AlGa₂P₃ (space group P3m1)
functional: GW (G0W0@LDA)
theoretical direct band gap: 2.689 eV